At the PBE0-D3(BJ) level, gaseous GeCl2(OH2) shows a Ge-Cl distance (centre to ligand) of 2.242 Å, a Ge-O distance (centre to ligand) of 2.232 Å, an intrinsic atomic orbital charge on the central Ge of 0.62 e and a Bader charge on the central Ge of 1.18 e.